Computed values

1. OH-terminated amorphous Al2O3 (7.2 OH nm⁻²), reaction O-H* + Hf(MeCp)2Me(OMe) → O-Hf(MeCp)2Me* + MeOH (Hf(MeCp)2Me(OMe) = methoxo(methyl)bis(methylcyclopentadienyl)hafnium), lateral cell area 2.22 nm², under 10 Pa of gas: transition-state theory on ωB97M-V//r²SCAN+rVV10 (remark: r2SCAN+rVV10 missed its lab check on sticking probabilities; a lower path may exist; includes a rearrangement of the surface; one patch of a glass that a learned potential made; the slab has a lower form; with estimated vibrations) log10 of the rate constant of the reaction from the adsorbed state in s⁻¹ (250 °C) 6.7
2. OH-terminated amorphous HfO2 (6.7 OH nm⁻²), reaction [C11H19O2]* + Hf(NMe2)4 → NMe2* + [C11H19O2]Hf(NMe2)3* (Hf(NMe2)4 = tetrakis(dimethylamido)hafnium) at a full inhibitor layer of 2,2,6,6-tetramethyl-3,5-heptanedione (enol) (bound by Hthd + OH* → C11H19O2* + H2O; 1.7 per nm²), less one molecule per cell,, lateral cell area 1.19 nm², under 10 Pa of gas: transition-state theory on ωB97M-V//r²SCAN+rVV10 (remark: not checked against measurements; from a constrained structure, not a true saddle; one patch of a glass that a learned potential made; the constraint may raise the top; the top lies beyond the product, and no barrier on the way was located; with estimated vibrations) log10 of the rate constant of the reaction from the adsorbed state in s⁻¹ (250 °C) -7.2
3. bare tungsten(110), reaction Ru(tmm)(CO)3 → C7H5O3Ru* + H* (by C-H scission; Ru(tmm)(CO)3 = tricarbonyl(trimethylenemethane)ruthenium) at a full inhibitor layer of acetic acid (bound by AcOH → C2H3O2* + ½ H2; 7.4 per nm²), less one molecule per cell,, lateral cell area 1.48 nm², under 10 Pa of gas: transition-state theory on optB88-vdW//r²SCAN+rVV10 (remark: not checked against measurements; a lower path may exist; with estimated vibrations) log10 of the rate constant of the reaction from the adsorbed state in s⁻¹ (250 °C) -17.8
4. OH-terminated amorphous SiO2 (4.1 OH nm⁻²), reaction O-[C3H9Si]* + HfI4 → O-HfI3* + [C3H9Si]I at a full inhibitor layer of (dimethylamino)trimethylsilane (bound by SiMe3(NMe2) + H* → SiC3H9* + C2H7N; 2.8 per nm²), lateral cell area 1.45 nm², under 10 Pa of gas: transition-state theory on rev-vdW-DF2//r²SCAN+rVV10 (remark: not checked against measurements; one patch of a glass that a learned potential made; the slab has a lower form; with estimated vibrations) log10 of the rate constant of the reaction from the adsorbed state in s⁻¹ (250 °C) -6.8
5. bare molybdenum(110), reaction Ru(tmm)(CO)3 → Ru(tmm)(CO)2* + CO* (Ru(tmm)(CO)3 = tricarbonyl(trimethylenemethane)ruthenium), lateral cell area 1.12 nm², under 10 Pa of gas: transition-state theory on rev-vdW-DF2//r²SCAN+rVV10 (remark: this method missed its lab check on sticking probabilities; a lower path may exist; the adsorbed molecule has a nearly broken bond) log10 of the rate constant of the reaction from the adsorbed state in s⁻¹ (250 °C) 9.6
6. a-Si3N4 with 4.3 F/nm² and 4.3 NH/nm², reaction Hf(NMe2)4 → Hf(NMe2)3* + NMe2* (opening one of the surface's Si-N bonds; Hf(NMe2)4 = tetrakis(dimethylamido)hafnium), lateral cell area 1.16 nm², under 10 Pa of gas: transition-state theory on ωB97M-V//r²SCAN+rVV10 (remark: r2SCAN+rVV10 missed its lab check on sticking probabilities; crowded by its periodic images; its edge-sharing tetrahedra may be unusually reactive; one patch of a glass that a learned potential made; the saddle may be that of another motion; the slab has a lower form) log10 of the rate constant of the reaction from the adsorbed state in s⁻¹ (250 °C) 8.6
7. bare copper(111), reaction RuO4 → RuO3* + O* at a full inhibitor layer of aniline (bound by aniline → C6H6N* + ½ H2; 5.4 per nm²), lateral cell area 1.48 nm², under 10 Pa of gas: transition-state theory on rev-vdW-DF2//r²SCAN+rVV10 (remark: not checked against measurements; from a constrained structure, not a true saddle; the top may be a constrained point on the way into the layer; with estimated vibrations) log10 of the rate constant of the reaction from the adsorbed state in s⁻¹ (250 °C) -25.0
8. bare Ru(0001), reaction [C4H7O]* + Ru(tmm)(CO)3 → [C4H7O]Ru(tmm)(CO)2* + CO (Ru(tmm)(CO)3 = tricarbonyl(trimethylenemethane)ruthenium) at a full inhibitor layer of butanal (bound by butanal → C4H7O* + ½ H2; 3.8 per nm²), 1.57 nm² cell, gas at 10 Pa: transition-state theory on rev-vdW-DF2//r²SCAN+rVV10 (remark: not checked against measurements; from a constrained structure, not a true saddle; with estimated vibrations) log10 of the rate constant of the reaction from the adsorbed state in s⁻¹ (250 °C) -11.2